Relaxed structures from a DFT study of Cu on In's site at the P core of the 30° Shockley partial in InP (F-43m)

They can include metastable forms and reference structures, such as a clean host or a free molecule. Learned potentials proposed many of the starting structures, and made any amorphous part.

The defect in the dipole's cell (CuIn287P288), relaxed in r2SCAN:
576
Lattice="22.3452 -20.4671 0.9988 21.172 20.4671 -0.9253 0 0 16.707" pbc="T T T"
P 13.007 9.783 -0.4
P 27.542 9.802 -0.25
In 15.435 10.628 -0.279
In 29.933 10.761 -0.342
P 15.466 13.197 -0.262
In 17.961 3.827 -0.15
P 17.895 6.383 -0.225
P 25.153 6.381 -0.186
In 20.313 7.225 -0.186
In 27.553 7.26 -0.239
P 20.288 9.781 -0.208
In 22.704 10.629 -0.2
P 22.707 13.185 -0.167
In 17.897 14.038 -0.181
In 25.126 14.025 -0.199
P 22.811 2.967 -0.098
In 25.209 3.83 -0.114
P 17.964 16.6 -0.097
P 25.143 16.584 -0.121
In 20.397 17.466 -0.071
In 15.84 0.42 0.039
In 22.94 0.414 0.035
P 13.514 -0.511 0.14
In 20.687 -2.989 0.176
In 13.432 -3.093 0.3
In 27.977 -2.998 0.262
P 30.524 -7.241 0.403
P 32.977 -3.765 0.406
Cu 11.174 -6.559 0.477
In 32.945 -6.354 0.5
P 11.219 -4.287 0.485
P 8.973 -7.202 0.612
In 6.379 -3.03 0.733
In 35.42 -2.933 0.837
P 6.396 -0.457 0.866
In 4.071 0.458 0.982
P 42.938 -0.438 1.076
In 40.546 0.43 1.134
P 35.589 -0.385 1.216
P 4.41 2.997 1.24
In 6.868 3.818 1.305
P 6.922 6.38 1.423
In 35.922 3.918 1.508
P 35.966 6.455 1.548
P 9.981 -0.664 1.626
In 9.361 7.192 1.62
P 11.892 2.913 1.72
P 33.52 3.134 1.697
In 31.139 7.34 1.716
P 31.138 9.862 1.722
In 11.795 10.656 1.671
In 14.299 3.814 1.845
P 14.245 6.377 1.767
P 28.766 6.4 1.84
P 16.655 9.785 1.819
In 26.323 10.642 1.835
In 28.811 3.851 1.923
P 21.528 6.376 1.909
In 16.668 7.223 1.852
In 23.939 7.23 1.901
P 23.911 9.782 1.886
In 19.078 10.629 1.878
P 19.097 13.19 1.91
P 26.338 13.191 1.869
In 21.518 14.041 1.929
P 31.258 -0.459 2.034
P 19.184 2.972 1.96
P 26.425 2.97 1.977
In 21.593 3.821 1.98
P 21.572 16.601 2.014
In 23.994 17.459 1.988
P 24.167 -0.446 2.131
In 12.24 0.391 2.135
In 19.342 0.42 2.142
In 26.554 0.42 2.115
In 21.939 -16.617 2.237
P 16.947 -0.433 2.188
P 19.524 -17.482 2.279
P 22.003 -14.061 2.328
In 24.421 -13.214 2.338
In 21.979 -6.396 2.343
P 21.921 -3.84 2.269
In 17.068 -2.995 2.297
In 24.328 -2.999 2.283
In 33.498 0.67 2.329
In 17.197 -13.169 2.391
P 24.441 -10.655 2.372
P 17.192 -10.626 2.42
In 19.597 -9.785 2.374
In 26.861 -9.817 2.421
P 26.85 -7.255 2.392
P 12.233 -7.182 2.401
P 19.572 -7.234 2.356
In 14.639 -6.43 2.436
P 14.691 -3.859 2.395
P 29.225 -3.85 2.375
In 10.018 -3.177 2.397
In 31.638 -2.968 2.419
In 29.269 -6.412 2.471
P 31.727 -10.694 2.567
In 12.363 -9.689 2.553
P 34.165 -7.23 2.612
In 7.606 -6.473 2.62
In 36.599 -6.408 2.818
P 7.588 -3.906 2.765
In 7.846 0.403 2.791
P 36.662 -3.842 2.899
In 39.112 -3.011 2.999
P 2.971 -0.444 3.087
In 0.588 0.433 3.136
P 39.357 -0.458 3.207
In 36.976 0.392 3.291
P 8.137 2.915 3.378
P 37.098 2.967 3.548
In 34.769 7.313 3.65
In 10.592 3.712 3.746
P 10.584 6.302 3.731
In 32.377 4.009 3.818
P 32.347 6.526 3.796
In 13.001 7.2 3.837
P 13.007 9.779 3.777
In 29.937 10.687 3.818
In 27.557 7.256 3.928
P 27.532 9.802 3.92
In 15.434 10.626 3.898
P 15.461 13.193 3.915
P 15.526 2.964 3.972
P 30.042 2.973 3.987
In 17.948 3.813 4.031
P 17.889 6.373 3.953
P 25.156 6.382 3.989
In 20.308 7.223 3.99
P 20.29 9.782 3.969
In 22.707 10.637 3.974
P 22.727 13.196 4.007
In 17.889 14.034 4
In 25.15 14.049 3.962
P 22.818 2.97 4.078
In 25.215 3.831 4.058
P 17.951 16.595 4.09
P 25.201 16.613 4.051
In 20.379 17.458 4.111
P 27.743 -0.454 4.23
P 20.585 -0.439 4.22
In 15.653 0.412 4.236
In 22.973 0.419 4.215
In 30.124 0.402 4.166
P 23.131 -17.476 4.321
In 25.557 -16.619 4.333
In 18.321 -16.613 4.377
P 25.628 -14.06 4.431
In 20.798 -13.201 4.422
P 23.202 -7.243 4.438
In 18.349 -6.395 4.443
P 25.559 -3.851 4.389
P 18.31 -3.84 4.378
In 20.706 -2.994 4.353
In 27.972 -3.001 4.435
P 13.22 -0.447 4.366
P 18.388 -14.057 4.461
In 28.055 -13.219 4.501
P 28.089 -10.653 4.52
P 20.809 -10.645 4.458
In 15.987 -9.778 4.522
In 23.222 -9.801 4.457
P 15.952 -7.236 4.498
In 25.619 -6.409 4.469
In 13.462 -3.01 4.46
P 13.588 -10.627 4.596
In 30.517 -9.81 4.634
P 30.531 -7.232 4.575
In 11.162 -6.396 4.569
P 32.988 -3.737 4.556
In 32.948 -6.329 4.667
P 11.052 -3.79 4.667
P 8.747 -7.24 4.774
In 6.463 -3.021 4.879
In 35.459 -2.981 4.996
P 6.737 -0.449 4.986
In 4.298 0.416 5.125
In 33.6 0.664 5.141
P 42.89 -0.447 5.27
In 40.514 0.434 5.33
P 35.844 -0.472 5.428
P 4.445 2.975 5.405
In 6.889 3.803 5.459
In 35.961 3.927 5.649
P 6.932 6.371 5.585
P 35.98 6.463 5.722
In 9.364 7.193 5.788
In 11.794 10.659 5.843
P 11.841 2.878 5.926
P 33.579 3.11 5.871
P 14.231 6.354 5.948
In 31.141 7.323 5.899
P 31.132 9.853 5.91
In 14.271 3.784 6.034
In 28.815 3.848 6.048
P 28.763 6.399 6.013
In 16.657 7.211 6.028
P 16.651 9.776 5.996
In 26.319 10.631 6.014
P 19.19 2.974 6.133
P 21.529 6.378 6.084
In 23.938 7.229 6.074
P 23.908 9.781 6.061
In 19.075 10.625 6.054
P 19.099 13.186 6.085
P 26.31 13.181 6.054
In 21.521 14.041 6.099
In 23.997 17.471 6.146
P 31.497 -0.375 6.247
P 26.428 2.972 6.152
In 21.597 3.823 6.153
P 21.577 16.602 6.183
P 16.968 -0.44 6.286
P 24.17 -0.443 6.327
In 19.357 0.421 6.279
In 26.557 0.422 6.306
In 21.932 -16.611 6.415
P 19.518 -17.477 6.451
P 22.002 -14.055 6.505
In 24.418 -13.2 6.516
P 24.445 -10.642 6.548
P 19.575 -7.23 6.538
In 21.983 -6.394 6.523
P 14.704 -3.86 6.532
P 21.925 -3.837 6.456
P 29.259 -3.822 6.541
In 17.09 -2.997 6.455
In 24.332 -2.997 6.463
In 17.212 -13.169 6.562
P 17.202 -10.624 6.603
In 19.608 -9.782 6.553
In 26.867 -9.804 6.599
P 26.863 -7.24 6.568
In 14.748 -6.418 6.596
In 29.285 -6.391 6.641
In 31.673 -2.916 6.575
In 12.102 0.384 6.559
P 31.728 -10.693 6.74
In 12.382 -9.801 6.689
P 12.349 -7.264 6.677
P 34.162 -7.226 6.781
In 7.552 -6.458 6.883
In 9.943 -3.123 6.89
In 36.602 -6.426 7.003
P 7.534 -3.909 6.989
P 36.664 -3.862 7.089
In 39.107 -3.008 7.187
P 2.999 -0.429 7.182
In 7.688 0.429 7.22
In 0.607 0.434 7.268
P 39.356 -0.454 7.43
In 37.001 0.471 7.49
P 8.092 2.955 7.578
P 9.934 -0.644 7.737
P 37.12 3.016 7.723
In 34.773 7.318 7.82
In 10.563 3.73 7.944
In 32.359 3.954 7.934
P 10.575 6.315 7.909
P 32.363 6.484 7.969
In 12.996 7.205 8.013
P 13.007 9.783 7.951
In 29.921 10.65 8.017
P 15.554 2.97 8.146
P 17.895 6.387 8.129
In 27.548 7.24 8.104
P 20.287 9.783 8.146
P 27.518 9.786 8.101
In 15.436 10.622 8.078
P 15.468 13.19 8.098
P 30.015 3.01 8.158
In 17.963 3.832 8.203
In 25.209 3.828 8.229
P 25.146 6.379 8.167
In 20.313 7.227 8.166
In 22.704 10.631 8.152
P 22.707 13.186 8.186
In 17.898 14.036 8.177
In 25.122 14.033 8.152
P 25.135 16.589 8.232
In 30.189 0.468 8.274
P 22.811 2.968 8.255
P 17.966 16.599 8.268
In 20.399 17.465 8.289
P 20.542 -0.431 8.404
P 27.818 -0.44 8.393
In 15.853 0.432 8.392
In 22.943 0.415 8.395
P 23.138 -17.476 8.49
In 25.567 -16.62 8.492
In 20.695 -2.986 8.531
P 13.519 -0.489 8.495
In 18.356 -16.599 8.559
P 25.631 -14.061 8.597
P 18.398 -14.047 8.641
In 20.808 -13.193 8.602
P 20.819 -10.639 8.637
In 23.231 -9.794 8.636
P 23.214 -7.237 8.616
In 18.356 -6.387 8.628
In 25.63 -6.398 8.644
P 18.293 -3.83 8.563
P 25.581 -3.838 8.565
In 13.547 -3.05 8.649
In 27.998 -2.994 8.6
In 28.062 -13.231 8.668
P 28.089 -10.661 8.694
In 15.986 -9.778 8.698
P 15.952 -7.228 8.699
P 32.968 -3.756 8.729
P 13.575 -10.61 8.793
In 30.515 -9.816 8.809
P 30.525 -7.236 8.751
In 11.188 -6.573 8.835
In 32.945 -6.351 8.842
P 11.223 -4.056 8.843
P 8.741 -7.281 8.972
In 6.362 -3.018 9.083
In 35.419 -3.018 9.16
P 6.396 -0.45 9.219
In 4.066 0.46 9.339
P 35.72 -0.452 9.531
P 42.949 -0.44 9.45
In 40.563 0.433 9.516
P 4.409 2.999 9.594
In 6.866 3.82 9.658
In 35.992 3.949 9.824
P 6.921 6.382 9.775
In 33.556 0.685 9.935
P 35.975 6.476 9.899
P 9.976 -0.653 9.981
P 33.57 3.163 10.049
In 9.361 7.192 9.973
In 11.795 10.654 10.022
P 11.891 2.912 10.073
P 14.244 6.377 10.12
In 31.151 7.305 10.072
P 31.138 9.838 10.096
In 14.3 3.815 10.202
In 28.796 3.864 10.236
P 28.763 6.408 10.193
In 16.668 7.223 10.208
P 16.655 9.784 10.178
P 23.909 9.784 10.239
In 19.078 10.628 10.234
In 26.32 10.636 10.201
P 26.316 13.188 10.229
P 19.182 2.974 10.313
P 26.421 2.972 10.325
In 21.59 3.824 10.331
P 21.525 6.378 10.262
In 23.935 7.232 10.254
P 19.099 13.189 10.267
In 21.521 14.039 10.287
In 23.993 17.461 10.35
P 21.573 16.599 10.372
P 16.944 -0.431 10.544
P 24.191 -0.441 10.484
P 31.393 -0.43 10.451
In 12.242 0.394 10.502
In 19.34 0.422 10.495
In 26.583 0.423 10.459
P 19.533 -17.477 10.636
In 21.949 -16.613 10.594
P 21.93 -3.834 10.625
In 24.339 -2.994 10.635
P 22.007 -14.056 10.683
In 17.216 -13.164 10.738
In 24.426 -13.209 10.692
P 24.446 -10.648 10.726
In 19.609 -9.78 10.727
P 19.578 -7.228 10.718
P 26.861 -7.243 10.745
In 21.987 -6.391 10.698
P 29.252 -3.829 10.724
In 17.089 -2.989 10.659
P 17.202 -10.621 10.778
In 26.867 -9.808 10.774
In 14.742 -6.411 10.809
In 29.283 -6.401 10.821
P 14.702 -3.851 10.77
In 9.979 -3.123 10.844
In 31.68 -2.991 10.779
P 31.726 -10.693 10.919
In 12.384 -9.798 10.924
P 12.347 -7.26 10.976
P 34.162 -7.23 10.959
In 7.558 -6.442 11.085
P 7.564 -3.888 11.124
In 36.598 -6.418 11.176
In 7.833 0.412 11.153
P 36.649 -3.844 11.26
In 39.101 -3.011 11.355
P 2.974 -0.443 11.448
In 0.593 0.434 11.505
P 39.298 -0.447 11.573
In 36.944 0.487 11.648
P 8.138 2.92 11.73
P 37.106 3.025 11.906
In 34.778 7.309 12.016
In 10.596 3.713 12.104
P 10.585 6.303 12.083
P 13.007 9.78 12.13
In 32.325 3.965 12.159
P 32.363 6.484 12.154
In 13.001 7.201 12.191
In 29.938 10.684 12.204
P 15.525 2.964 12.327
P 29.992 3.009 12.341
P 17.889 6.372 12.308
P 25.151 6.386 12.341
In 20.307 7.222 12.346
In 27.55 7.261 12.285
P 20.291 9.781 12.324
P 27.531 9.805 12.281
In 15.432 10.629 12.255
In 22.708 10.635 12.333
P 15.457 13.199 12.277
In 25.152 14.047 12.343
P 22.813 2.97 12.427
In 17.948 3.812 12.386
In 25.206 3.836 12.404
P 22.729 13.194 12.364
In 17.889 14.036 12.354
P 17.945 16.6 12.444
P 25.202 16.611 12.408
In 30.14 0.477 12.515
In 20.376 17.459 12.467
P 20.581 -0.44 12.569
P 27.786 -0.45 12.575
In 15.649 0.412 12.598
In 22.968 0.419 12.555
P 23.132 -17.475 12.681
In 18.355 -16.596 12.736
In 25.559 -16.617 12.69
P 18.31 -3.84 12.742
P 25.573 -3.842 12.743
In 20.706 -2.994 12.707
P 13.217 -0.447 12.726
P 25.628 -14.059 12.785
P 18.391 -14.044 12.82
In 20.804 -13.193 12.778
P 20.812 -10.638 12.815
In 23.227 -9.796 12.811
P 23.208 -7.237 12.794
In 18.35 -6.396 12.81
In 25.625 -6.403 12.823
In 27.99 -3.003 12.789
In 28.055 -13.22 12.856
P 28.087 -10.654 12.874
In 15.986 -9.78 12.877
P 15.952 -7.237 12.893
P 30.524 -7.236 12.932
P 32.971 -3.767 12.929
In 13.462 -3.01 12.851
P 13.587 -10.631 12.994
In 30.514 -9.816 12.989
In 32.947 -6.363 13.027
In 11.162 -6.393 13.119
P 11.052 -3.787 13.052
P 8.744 -7.243 13.165
In 6.461 -3.017 13.27
P 6.74 -0.447 13.347
In 35.421 -3.006 13.351
In 4.303 0.417 13.484
P 42.863 -0.444 13.624
P 35.693 -0.437 13.716
In 40.482 0.439 13.69
P 4.447 2.976 13.76
In 6.891 3.803 13.817
P 6.933 6.371 13.938
In 35.982 3.947 14.03
P 35.971 6.473 14.095
In 9.365 7.192 14.143
In 33.535 0.687 14.241
P 33.558 3.167 14.247
In 11.796 10.655 14.2
P 11.841 2.878 14.279
P 14.231 6.354 14.302
In 31.142 7.335 14.253
P 16.651 9.776 14.35
P 31.141 9.857 14.275
In 14.27 3.784 14.391
In 28.778 3.875 14.432
P 21.529 6.376 14.438
P 28.76 6.415 14.368
In 16.657 7.211 14.383
In 23.938 7.229 14.433
P 23.909 9.78 14.416
In 19.075 10.624 14.408
In 26.321 10.636 14.385
P 19.099 13.186 14.436
P 26.329 13.183 14.417
P 19.189 2.971 14.487
P 26.407 2.972 14.499
In 21.596 3.822 14.508
In 21.521 14.04 14.455
P 21.579 16.601 14.535
In 24.001 17.468 14.506
P 16.965 -0.444 14.64
P 31.364 -0.444 14.635
In 19.352 0.418 14.631
In 26.539 0.423 14.639
P 24.157 -0.447 14.663
P 19.514 -17.476 14.816
In 21.933 -16.611 14.774
P 21.923 -3.839 14.809
In 17.067 -3.004 14.818
In 24.33 -2.999 14.815
P 21.998 -14.055 14.861
In 17.209 -13.161 14.924
In 24.416 -13.202 14.871
P 24.442 -10.644 14.903
In 19.6 -9.783 14.909
P 19.572 -7.231 14.9
P 26.858 -7.245 14.924
In 21.98 -6.395 14.879
P 14.691 -3.869 14.909
P 29.244 -3.834 14.909
In 12.096 0.384 14.928
P 17.193 -10.619 14.964
In 26.864 -9.809 14.955
In 14.644 -6.439 14.973
In 29.279 -6.405 15.004
In 31.673 -3.001 14.979
P 31.728 -10.694 15.094
In 12.364 -9.692 15.07
P 34.162 -7.231 15.143
P 12.249 -7.185 15.256
In 7.599 -6.482 15.343
P 7.547 -3.919 15.348
In 9.98 -3.168 15.337
In 36.593 -6.404 15.359
P 36.638 -3.83 15.454
In 39.091 -3.006 15.538
P 2.997 -0.431 15.532
In 0.606 0.433 15.613
In 7.698 0.424 15.583
P 39.272 -0.444 15.765
In 36.901 0.47 15.894
P 8.094 2.954 15.933
P 9.937 -0.651 16.095
P 37.095 3.015 16.101
In 34.757 7.342 16.199
In 10.564 3.729 16.297
P 10.576 6.315 16.263
P 32.349 6.497 16.323
In 32.318 3.974 16.367
In 12.997 7.205 16.368
P 15.553 2.964 16.499
P 29.982 3.008 16.51
P 27.74 -0.452 16.732
In 30.095 0.47 16.681
P 23.138 -17.478 16.845
In 25.567 -16.621 16.847
P 20.54 -0.434 16.754
In 18.336 -16.601 16.921
P 18.288 -3.833 16.916
P 25.565 -3.848 16.918
P 25.631 -14.062 16.95
P 18.388 -14.049 16.999
In 20.799 -13.197 16.958
In 28.062 -13.234 17.023
P 28.089 -10.665 17.049
P 20.811 -10.643 16.991
In 23.224 -9.801 16.991
P 23.206 -7.244 16.97
In 18.327 -6.391 16.983
In 25.621 -6.407 17
In 15.96 -9.763 17.057
P 15.929 -7.219 17.054
P 13.556 -10.594 17.151
In 30.514 -9.82 17.165
